Simulation summary

Q: What does r²SCAN+rVV10 give for Hf adatom on a free-standing 1H-MoTe₂ monolayer with a V_Te2 column vacancy (top and bottom Te of the same column missing) (at the transition state for crossing the sheet) (remark: the saddle is unconfirmed)?
A: The sheet distortion energy (E_dist) is 2.53 eV.

Q: What does r²SCAN+rVV10 give for Cr on free-standing pristine 1L 1H-WSe₂ under +2% biaxial strain (tensile) (at the transition state for crossing the sheet)?
A: The sheet distortion energy (E_dist) is 4.20 eV.

Task: estimate the r²SCAN+rVV10 result for single Re atom on free-standing ML 1T-PtS₂ with a top-bottom S vacancy pair at the shortest possible separation (at the transition state for crossing the sheet).
Answer: sheet distortion energy (E_dist) 2.27 eV

Task: estimate the r²SCAN+rVV10 result for Re single atom + V_Se(top) in free-standing 1H-WSe₂ monolayer (at the transition state for crossing the sheet).
Answer: sheet distortion energy (E_dist) 5.90 eV

Q: What does r²SCAN+rVV10 give for one Xe atom on free-standing monolayer h-BN with a 16-atom hole (four rings, fused as in pyrene) whose 10 rim atoms each carry one H (through-sheet diffusion saddle point, relaxed defect differs above and below, one side chosen as upper)?
A: The E_def(sheet) is 0.00 eV and the total spin moment Ms is 0.00 μ_B.

Q: What does r²SCAN+rVV10 give for one In atom on free-standing monolayer 1H-MoS2 with O in place of both S atoms of one column (at the transition state for passing through)?
A: The sheet distortion energy (E_dist) is 7.33 eV.

Q: What does r²SCAN+rVV10 give for one Ga atom on free-standing monolayer 1H-MoSe2 with a vacancy of one Mo and three of its Se neighbours (cut from the upper face) (at the transition state for passing through)?
A: The sheet distortion energy (E_dist) is 0.17 eV.